{"formula": "MnFe", "sg": "Pm-3m", "case": "(110) surface, 5.8 Å film", "xc": "LDA", "remark": "doubtful", "surface energy [J/m2]": 3.32}
{"formula": "CoFe", "sg": "P-6m2", "case": "(11-20) surface, 7.5 Å film", "xc": "PBE", "electronic density of states near the Fermi level (within about 0.2 eV) [states/eV per atom]": 0.954, "maximum atom-resolved spin moment [μB]": 2.959}
{"formula": "ordered H2Mg0.5Zn0.5O2", "sg": "C2/m", "xc": "PBE+D3(BJ)", "avg. distance from Zn to its 6 NNs [angstrom]": 2.132, "avg. distance from Mg to its 6 NNs [angstrom]": 2.097}
{"formula": "MoW2Si6", "sg": "C222", "case": "(001)-oriented surface, 19.8 Å slab", "xc": "revPBE", "WF [eV]": 4.07}
{"formula": "ordered Sn0.5Ge0.5Se", "sg": "Pmc21", "case": "two-dimensional (2D) nanosheet, 2L", "xc": "rev-vdW-DF2", "remark": "doubtful", "IP [eV]": 4.26}
{"formula": "cubic dipotassium hexabromoosmate", "case": "neutral V_K center, 36 atoms per supercell", "xc": "PBEsol", "mean radial shift ⟨Δr⟩ of the defect's first neighbours (negative if inward) [angstrom]": 0.025, "max. displacement of host atoms [angstrom]": 0.025}
{"formula": "CuBaSbF", "sg": "P4/nmm", "case": "(100)-oriented surface, 9.0 Å slab", "xc": "r2SCAN", "WF [eV]": 3.90}
{"formula": "ordered Hf0.5Zr0.5O2", "sg": "P21/c", "case": "(001)-oriented surface, 10.7 Å slab", "xc": "LDA", "surface energy [J/m2]": 1.67}
{"formula": "InTaS2", "sg": "P-6m2", "xc": "PBEsol", "electronic density of states near the Fermi level (within about 0.2 eV) [states/eV per atom]": 0.315, "⟨v_F⟩ [10⁵ m/s]": 5.126}
{"formula": "AgSr2O4", "sg": "I4/mmm", "xc": "SevenNet-l3i5 (machine-learned potential)", "bulk elastic modulus [GPa]": 100}
{"formula": "PtO", "sg": "P42/mmc", "case": "(101) surface, 8.0 Å film", "xc": "PBEsol", "surface energy [J/m2]": 1.04}
{"formula": "ordered Mg0.5Cd0.5Se", "sg": "P3m1", "case": "(11-20)-oriented surface, 8.6 Å slab", "xc": "PBE+D3(BJ)", "IP [eV]": 6.07}